Calculated properties

1. freestanding anatase-phase (I41/amd) TiO2 nanosheet with (110) faces and 13 cation layers, bare: LDA on r2SCAN+rVV10 geometries (remark: not checked against measurements; these methods wrongly put other TiO2 phases below rutile) energy relative to bulk rutile (P42/mnm) 313.9 meV per cation, excess energy of the underlying bulk polymorph over bulk rutile (P42/mnm) -35.8 meV per cation